DFT results

Formula & Symmetry & Functional & Result \\
\hline
Mg7Sn & I4/mmm & r²SCAN & bare conduction-electron plasma energy E$_{p}$ 6.89 eV; lowest unscreened intraband plasma energy over electric-field directions 6.51 eV; lowest volume plasmon energy E$_{p}$ 11.66 eV; quasi-static Q$_{LSPR}$ (−ε$_{1}$/ε$_{2}$) at 633 nm 1.6; total solar absorptance of an opaque surface 17 %; T$_{vis}$ of a 10 nm film 19 % \\
Sc1 Zr4 & #87 & r²SCAN & bare conduction-electron plasma energy E$_{p}$ 4.22 eV; lowest volume plasmon energy E$_{p}$ 7.65 eV; quasi-static Q$_{LSPR}$ (−ε$_{1}$/ε$_{2}$) at 633 nm 0.29; total solar absorptance of an opaque surface 37 %; T$_{vis}$ of a 10 nm film 27 %; width of the hyperbolic frequency range 0.00 eV \\